{"compound": "wurtzite-structure GaN with 33.3% of its cation sites occupied by Er", "system": "stress-free, one quasi-random Ga32Er16N48 cell", "method": "DFT (PBEsol)", "remark": "the same calculation in r2SCAN+rVV10 missed its lab check", "basal-plane high-frequency permittivity ε∞,11, 3 ∥ c": 6.48, "ion-clamped dielectric constant parallel to c": 6.61}
{"compound": "reaction cyclo[CH(SiCl)CHCHCHCH]* → cyclo[CH(Si)CHCHCHCH]* + Cl* on Ni/Si-terminated NiSi(010) (axes b < a < c)", "method": "optB88-vdW//rev-vdW-DF2", "remark": "not checked against measurements", "reaction energy at infinite separation of the adsorbed species [eV]": 0.48}
{"compound": "gaseous LuOF", "system": "name: fluorooxolutetium", "method": "r²SCAN-D4//ωB97X-D3(BJ)", "remark": "not checked against measurements", "first vertical ionization energy [eV]": 8.93, "adiabatic ionisation energy [eV]": 8.48, "vertical electron affinity (VEA) [eV]": 1.48, "adiabatic electron affinity [eV]": 1.53, "anion vertical electron detachment energy (VEDE) [eV]": 1.61}
{"compound": "MgNi3B2", "space_group": "#181", "system": "r2SCAN structure", "method": "r2SCAN meta-GGA", "mean Fermi velocity vF [×10⁵ m/s]": 2.72}
{"compound": "gaseous Al(CH3CH2CH2CH2)(CH3)2", "system": "10 Pa in 100 Pa of N2", "method": "unimolecular rate theory on CCSD(T)//PBE0-D3(BJ)", "remark": "the same calculation in ωB97M-V missed its lab check on main-group rates", "log10 of the total unimolecular decomposition rate constant in s⁻¹ at 100 °C, one-step channels": -4.5, "log10 of the total unimolecular decomposition rate constant in s⁻¹ at 200 °C, one-step channels": -0.7, "log10 of the total unimolecular decomposition rate constant in s⁻¹ at 300 °C, one-step channels": 1.7, "log10 of the total unimolecular decomposition rate constant in s⁻¹ at 400 °C, one-step channels": 3.5, "T_dec (total one-step unimolecular decomposition rate = 0.01 s⁻¹) [°C]": 160}
{"compound": "gaseous AlMe(NHtBu)⁻", "system": "singlet, anion of: (tert-butylamido)(methyl)aluminium", "method": "ωB97X-D3(BJ)", "zero-point energy [eV]": 4.679}
{"compound": "bare TiN(100)", "system": "surface Ti atom (bonded to 5 N, and to N of the adsorbate; 0.1 Å below the adsorbate-free surface's top heavy atom) beside intact adsorbed BuNH2, coverage 0.86 per nm²", "method": "RPBE ΔSCF on r²SCAN+rVV10 geometries", "remark": "its lab check passed, but had no case like this", "ΔBE(Ti 2p3/2) vs. the substrate peak [eV]": 0.12}
{"compound": "gaseous Mo(OH)5", "method": "PBE0-D3(BJ)", "total dipole moment [D]": 1.46, "highest occupied molecular orbital eigenvalue, ε_HOMO [eV]": -6.71, "calculated HOMO–LUMO gap [eV]": 4.44, "zero-point energy (ZPE) [kJ mol⁻¹]": 183.0, "standard-state entropy at 298 K [J/(mol K)]": 392, "harmonic wavenumber of the strongest infrared band [cm^-1]": 676}
{"compound": "β-Ga2O3", "space_group": "C2/m", "system": "interstitial N, charge -1, on the O site with 3 Ga at 1.84 to 1.94 Å, atom: N with 1 O at 1.44 Å and 3 Ga at 1.91 to 1.99 Å, part of the defect", "method": "PBEsol ΔSCF on r²SCAN geometries", "remark": "such values missed their lab check", "N 1s XPS chemical shift vs. N on the O site (q = -1) [eV]": 2.34}
{"compound": "the gas-phase reaction NbCl4 → NbCl3 + Cl", "method": "a collision-limit estimate on CCSD(T)//PBE0-D3(BJ) with Lindemann falloff", "remark": "not checked against measurements", "decadic logarithm of the maximum rate coefficient in s⁻¹ at 300 °C in 100 Pa of N2": -19.1}
{"compound": "gas-phase reaction e + Sc(SiH3)Cl2 → SiH3⁺ + ScCl2 + 2e", "method": "CCSD(T)//ωB97X-D3(BJ)", "remark": "not checked against measurements", "thermodynamic threshold (T = 0 K) [eV]": 10.78}
{"compound": "Ru in place of one Si atom in the top plane of the Si-terminated NiSi2(111) surface", "system": "Ru relaxes off the site", "method": "rev-vdW-DF2", "height of Ru relative to the top atomic plane of the clean surface [Å]": -2.28, "off-center displacement of Ru [Å]": 2.28, "shortest d(Ru–Si) [Å]": 2.41, "shortest d(Ru–Ni) [Å]": 2.71, "atoms-in-molecules (AIM) charge of ruthenium [e]": -0.66, "greatest distance moved by a host atom [Å]": 0.21}
{"compound": "monoclinic P21/c ZrO2 with 6.25% cation-site Sc doping and 1.56% of O sites vacant for charge compensation", "system": "clamped to the polar phase's (001) plane at -3% biaxial strain, in its own lowest orientation, one quasi-random Zr30Sc2O63 cell", "method": "r²SCAN+rVV10", "β [degrees]": 97.6, "volume per cation [Å^3]": 33.60, "average in-plane normal stress, (σ1 + σ2)/2, tension positive [GPa]": -14.1}
{"compound": "the gas-phase dissociation MoO2(NEtMe)⁺ → MoO2⁺ + NEtMe", "method": "ωB97M-V//ωB97X-D3(BJ)", "remark": "not checked against measurements", "energy of dissociation at 0 K [eV]": 4.42}
{"compound": "cyclo[C(CHCH)CCHCHCH]* → cyclo[C(CCH)CCHCHCH]* + H* on Ir(211)", "method": "RPBE//rev-vdW-DF2", "activation barrier relative to the adsorbed reactant [eV]": 0.71}
{"compound": "capacitor stack at 0 V (film: wurtzite GaN (0001), both electrodes: Ti (0001))", "system": "8 cation planes thick, hcp Ti strained to fit the film, single domain", "method": "r²SCAN+rVV10", "remark": "this method missed its lab check; an electrode reconstructed; an interface reacted; carriers spilled into the film in r2SCAN+rVV10, so barriers and fields reflect a pinned band edge, not the interface; includes any change in the interface's bonding", "electron barrier with polarization pointing away from the electrode minus that with it pointing toward the electrode [eV]": -1.31, "thick-film-scaled change in the interfacial barrier EC − EF on ferroelectric switching (P away from minus toward the electrode) [eV]": -1.24, "effective interfacial screening length [Å]": -0.041}
{"compound": "AlH(CH3)2* dissociation to AlH(CH3)* and CH3* on Al–Ni-terminated NiAl(110) with an adlayer of 12.8 Al atoms nm⁻²", "system": "0.94 nm² cell", "method": "harmonic transition-state theory on rev-vdW-DF2", "remark": "this method missed its lab check on clean surfaces' barriers; an adsorbed state may be short-lived; the surface itself rearranges", "base-10 logarithm of the per-site reverse rate constant in s⁻¹ at 300 °C and unit coverages": 9.8}
{"compound": "the gas-phase reaction Cu(triaz) → Cu + triaz", "system": "triaz: 1,3-diisopropyltriazenido", "method": "r²SCAN-D4//PBE0-D3(BJ)", "remark": "not checked against measurements", "bond dissociation enthalpy (BDE) at 298 K [kJ mol⁻¹]": 252.2}
{"compound": "Ag", "space_group": "#225", "system": "freestanding [110]-oriented nanowire, 1.03 nm in diameter,, 14 atoms per repeat", "method": "PBEsol on rescaled r²SCAN geometries", "remark": "not checked against measurements", "energy per atom relative to the bulk crystal at 0 K [eV per atom]": 0.469, "energy relative to bulk, normalised to the nominal surface area (T = 0 K) [J/m²]": 1.15}
{"compound": "gas-phase reaction WCl5(NHMe) → WCl5 + NHMe", "method": "CCSD(T)//PBE0-D3(BJ)", "remark": "not checked against measurements; spin-orbit coupling is treated only roughly", "bond dissociation enthalpy (BDE) at 298 K [kJ mol⁻¹]": 224.8}
{"compound": "gaseous SnH(NMe2)", "system": "name: (dimethylamido)hydridotin", "method": "ωB97M-V//ωB97X-D3(BJ)", "weight of Sn-centered 5p orbitals in the relaxed anion's excess-electron orbital [%]": 90, "weight of N-centered 2p orbitals in the relaxed anion's excess-electron orbital [%]": 7, "root-mean-square (RMS) radius of the orbital occupied by the extra electron in the geometry-optimized anion [Å]": 2.4}
{"compound": "Mo", "space_group": "#229", "system": "under a constant hydrostatic tension of 2 GPa, in tension along [111], other stresses relaxed, stress and strain counted from the hydrostatic state", "method": "r2SCAN meta-GGA", "transverse strain perpendicular to the loading direction and to [1-10] at 1% tensile strain [%]": -0.3, "transverse strain perpendicular to the loading direction and to [1-10] at 2.5% tensile strain [%]": -0.8, "transverse strain perpendicular to the loading direction and to [1-10] at 5% tensile strain [%]": -1.6, "transverse strain perpendicular to the loading direction and to [1-10] at 7.5% tensile strain [%]": -2.3, "transverse strain perpendicular to the loading direction and to [1-10] at 10% tensile strain [%]": -3.0, "transverse strain perpendicular to the loading direction and to [1-10] at 12.5% tensile strain [%]": -3.6}
{"compound": "hydroxylated α-Al2O3(0001) with a bridging OH density of 15.3 nm⁻²", "system": "band of the Mo-O stretch of O bonded to Al and Mo (one mode per cell) at the reacting site before the step O-MoF5* + H2O → O-MoF4(OH)* + HF (earlier: MoF6 binds at O-H and loses F as HF), 1.4 nm² cell", "method": "DFT (PBEsol)", "remark": "such values missed their lab check in r2SCAN+rVV10", "ν̃_harm [cm^-1]": 848}
{"compound": "amorphous oxide with a metal composition of In:Ga:Zn = 3:1:1", "system": "O atom (bonded to 2 In and 2 Ga; to 1 In and 2 Ga without the defect; 3.44 Å from the defect) at an O vacancy (charge +2; the missing O was bonded to 2 In and 2 Zn; nearest metals Zn at 2.2 Å, In at 2.4 Å, In at 2.5 Å, Zn at 2.7 Å and Ga at 3.4 Å)", "method": "r2SCAN meta-GGA", "remark": "not checked against measurements; a learned potential made the glass; without the cell's charged background, about 0.2 eV higher per unit of positive charge; with the core hole its sign may differ", "initial-state O 1s core-level shift (CLS) from the mean O binding energy in the defect-free film [eV]": 0.03, "initial-state ΔBE(O 1s) vs. the same atom without the defect [eV]": 0.21}
{"compound": "4H-SiC (P63mc) with a substitutional B concentration of 1.3×10²¹/cm³ (2.78% of Si lattice sites)", "system": "periodic array of neutral dopants, site beside 4 C (hexagonal), at the undoped r2SCAN lattice, site symmetry 3m, no spin-orbit coupling", "method": "TASK on r²SCAN geometries", "remark": "the same calculation in HSE06 missed its lab check; another form is close in energy, and other methods may prefer it", "calculated dopant-induced band-gap change ΔEg between host-derived band edges [eV]": -0.055}
{"compound": "Hf(OEt)4 adsorbed on bare β-Mo2N(001)", "system": "coverage 0.69 per nm², intact", "method": "r²SCAN+rVV10", "remark": "the surface is metastable, as it has a lower form", "substrate deformation energy E_def,sub [eV]": 0.52, "deformation energy of the adsorbate [eV]": 3.05, "interaction energy (E_int) of the distorted fragments, adsorbate and surface [eV]": -8.14, "nonlocal dispersion contribution to the adsorption energy [eV]": -1.34}
{"compound": "interstitial hydrogen in amorphous indium zinc oxide (In:Zn = 1:2)", "system": "mean over samples, Fermi level at the conduction band minimum, against ½H2", "method": "HSE06 (relaxed in HSE06)", "remark": "a learned potential made the glass; the activation energy is too high, to judge by measurements", "formation plus migration energy for long-range diffusion, from the lowest-energy site, charge state +1 [eV]": 0.07}
{"compound": "H_S point defect in suspended monolayer 1T-ZrS2", "method": "dielectric-dependent range-separated hybrid r²SCAN", "remark": "a shallow level, mostly set by the cell's size; depends on the cell's size; such values missed their lab check", "(+1/0) defect level above the top of the valence band [eV]": 2.21, "(+1/0) defect level below the bottom of the conduction band [eV]": 0.65, "absolute (+1/0) transition level (vacuum level = 0) [eV]": -5.30}
{"compound": "zinc-blende GaAs", "space_group": "F-43m", "system": "vacancy of As next to interstitial H, charge -1, spin 1/2, about C1 symmetry, nucleus: Ga with 4 As at 2.45 to 2.46 Å, 4.14 Å from the atom with the most spin", "method": "r²SCAN on HSE06 geometries", "remark": "this charge is never the stable one; the isotropic part lacks core polarization; in a test radical the isotropic part was over 25% off the all-electron value", "isotropic hyperfine parameter a(⁶⁹Ga) [MHz]": 116, "dipolar hyperfine coupling T(⁶⁹Ga) (A∥ = A_iso + 2T) [MHz]": 7.44}
{"compound": "Al_Cu substitution at the (112)[1-10] STGB in θ-CuAl2", "system": "1.21 solute atoms per nm²", "method": "r2SCAN meta-GGA", "remark": "may include another fault beside the boundary; a lower structure may exist", "nearest-neighbour Al–Cu spacing (minimum) [Å]": 2.41, "shortest Al-Al contact [Å]": 2.57, "solute-induced expansion normal to the boundary (relative to the clean boundary) [Å]": 0.06}
{"compound": "polar orthorhombic (Pca21) Hf0.5Zr0.5O2 with Ti on 9.38% of the cation sites", "system": "stress-free, one quasi-random Zr15Hf14Ti3O64 cell", "method": "HSE06 on r²SCAN+rVV10 geometries", "remark": "not checked against measurements", "calculated energy band gap (counting any defect levels) [eV]": 4.70}
{"compound": "the gas-phase dissociative ionization e⁻ + TaI3 → TaI2 + I⁺ + 2 e⁻", "method": "r²SCAN-D4//ωB97X-D3(BJ)", "remark": "not checked against measurements; includes a large, rough spin-orbit shift; a ground state's spin is unsure", "thermodynamic threshold (T = 0 K) [eV]": 13.81}